formula, system, theory, remark, initial-state O 1s binding energy relative to the average for oxygen in the defect-free film [eV], defect-induced initial-state shift in the O 1s binding energy of the same atom [eV]
non-crystalline InGaZnO₄ formed by cooling at 270 kelvin per picosecond, "O atom (bonded to 1 Ga and 3 Zn; 2.69 Å from the defect) at interstitial H (charge +1; as a hydroxyl; nearest metals Ga at 2.3 Å, Zn at 2.5 Å, Zn at 2.7 Å, In at 2.8 Å and In at 3.5 Å)", r2SCAN, "not checked against measurements; a learned potential made the glass; includes a lasting rearrangement of the glass; without the cell's charged background, about 0.2 eV higher per unit of positive charge; with the core hole its sign may differ", -0.31, -0.02